First-principles data

Calculations on ScGaTi2NbSbO12 [Cm] with r²SCAN, of the electrons alone, at long wavelengths yield a RI of 2.283 and a refractive index anisotropy (Δn) of 0.191.
With r²SCAN+U, we obtain for Mg2NiO4 [Imma] a net magnetization of 0.00 Bohr magnetons per atom.
With DFT (r2SCAN), we obtain for Pd5Au2O8 [P21/c] a net magnetization of 0.00 Bohr magnetons per atom.
Calculations on Na3AgCu4O8 [C2/m] with r²SCAN+U yield a net magnetization of 0.00 Bohr magnetons per atom.
Calculations on SrAlGeO3(BO3) [R-3] with DFT (r2SCAN) yield a mean atomic volume of 11.4 Å³/atom.
With DFT (r2SCAN), we obtain for CaHf3C2N2 [P63/mmc] a G-modulus of 154 GPa and an E-modulus of 370 GPa.
With r²SCAN+U, we obtain for Ba2CuMoO6 [I4/mmm] a net magnetization of 0.00 Bohr magnetons per atom.
Calculations on ScW2C3 [Immm] with DFT (r2SCAN) yield a net magnetization of 0.00 Bohr magnetons per atom.
With DFT (r2SCAN), we obtain for Zr5BC4 [I4/m] a r2SCAN electron-phonon resistivity at 300 K in the lowest-resistivity direction of 10.55 micro-ohm cm, a ρ_max/ρ_min over crystal directions in r2SCAN of 1.14, a Ziman resistivity ρe-ph at T = 77 K (r²SCAN) of 0.61 micro-ohm cm, a relative temperature coefficient of the electron-phonon resistivity, d(ln ρ)/dT, at 300 K of 0.504 % per K, a τ_Drude (300 K, r2SCAN) of 22.6 fs and a r2SCAN plasma frequency of 4.33 eV.
Calculations on Re6OsIr [P-6m2] (element: Ir) with r²SCAN, with a core hole yield a site-averaged iridium 4f7/2 XPS binding energy calculated with a core hole of 60.58 eV and a ΔEB of Ir 4f7/2 (max − min over sites) of 0.00 eV.
With DFT (r2SCAN), we obtain for the (001) surface of TiMoGeSi3 [P4mm] a surface energy per unit area of 1.51 J m-2.
Calculations on the (2 1 1) facet of DyNiB4 [I4/mmm] (ISPIN = 1) with DFT (r2SCAN) yield a surface energy per unit area of 2.40 J m-2.
With DFT (r2SCAN), we obtain for the (0001) facet of Ta3SiO6 [R-3m] an electron work function of 7.21 eV.
Calculations on Mg2CdZnSe4 [I-42m] with hybrid DFT (HSE06) yield a calculated Eg^dir of 2.72 eV and a calculated band gap including spin-orbit coupling of 2.58 eV.
Calculations on the (1 1 1) facet of C49-titanium disilicide with r²SCAN+rVV10 yield a surface energy per unit area of 1.92 J m-2.
Calculations on the (3 1 0) facet of Ca3BSb [Pm-3m] with DFT (r2SCAN) yield a surface energy per unit area of 0.66 J m-2.
With AMSET without the carriers' screening of phonons (r²SCAN's bands fitted to HSE06's, with spin-orbit coupling), we obtain for Zn2BiSb3 [P41] (temperature: 900, bands: hse06, carriers: electrons, doping: 19) a Fröhlich scattering rate for electrons in the pristine material at 900 K of 22.0 per ps and a S (AMSET, ne = 10¹⁹ cm⁻³, T = 900 K) of -488 μV/K.
With r²SCANh, we obtain for Al2S3 [I41/amd] a formation energy per atom of -1.27 eV/atom. Experiment gives Al2S3 (P61) a formation enthalpy of -172.9 kcal/mol (298 K, combustion microbomb calorimetry).
With DFT (r2SCAN), we obtain for chalcopyrite cadmium silicon arsenide [I-42d] a density of 5.04 g cm⁻³, an energy relative to competing phases of -48 meV per atom and an atomisation energy per atom of 3.07 eV/atom. Measurements on it find a density of 5.12 g/cm³ (chalcopyrite, from lattice constants).
Calculations on Ag2ZnSiSe4 [I-4] with DFT (r2SCAN) yield a calculated bandgap energy of 1.40 eV.
Calculations on the (0001) surface of KAl2GeAs [P-3m1] with r²SCAN+rVV10 (remark: may be polar) yield a surface energy per unit area of 0.84 J m-2.
With DFT (r2SCAN), we obtain for the (31-42) surface of Co3Sn3Ge3IrTe6 [R-3] (no spin) a surface energy per unit area of 0.89 J m-2.
Calculations on Cd2ZnAs2 [I41/acd] with r²SCAN+rVV10 yield a density of 6.19 g cm⁻³, an energy relative to competing phases of 6 meV per atom and an atomisation energy per atom of 2.25 eV/atom.
Calculations on Cs8Zn3BeTi4O16 [I-4] with DFT (r2SCAN) yield a formation energy per atom of -2.44 eV/atom.
Calculations on AlCr(BO3)2 [R-3] (temperature: 300) with Boltzmann equation in r²SCAN+U (remark: without scattering by spins) yield an isotropically averaged lattice contribution to the thermal conductivity at 300 K (DFT+U, r2SCAN functional) of 41.1 W m-1 K-1, a κ_lat along the lowest-conductivity axis (T = 300 K, BTE, r²SCAN+U) of 37.09 W m-1 K-1 and a κL,max/κL,min at 300 K from the r²SCAN+U phonon BTE of 1.16.
With DFT (r2SCAN), we obtain for the (20-21) facet of vanadium aluminum carbide MAX phase [P63/mmc] a surface energy per unit area of 2.44 J m-2.
With r²SCANh, we obtain for K4TaNb3O8F8 [P2/c] a net magnetization of 0.00 Bohr magnetons per atom.
Calculations on PbSc2S4 [Pnma] with DFT (r2SCAN) yield an incompressibility of 74 GPa.
Calculations on Pd2In8As9 [I-4m2] with a learned potential, on a structure that the potential relaxed and DFT didn't yield a volume after relaxation with a machine-learning interatomic potential instead of DFT of 26.08 Å³/atom, an energy of formation ΔEf from a machine-learned interatomic potential at the geometry optimized with that potential rather than DFT of -0.261 eV/atom and a machine-learned force field energy above the hull of competing phases (MLFF-optimised geometry, not optimised by DFT) of 115 meV per atom.
Calculations on irarsite (IrAsS) [P213] with r²SCAN+rVV10 yield a formation energy per atom of -0.71 eV/atom.
Calculations on K2ThS3 [C2/m] with r²SCAN+rVV10 yield a formation energy per atom of -1.99 eV/atom.
Calculations on Ba5Pd6 [Cmmm] with r²SCAN, for the best-conducting or the mean polarisation (remark: above a zero of ε1 at 0.34 eV that is too damped to count) yield a first plasmon energy Ep (best-conducting or mean polarisation) of 6.13 eV.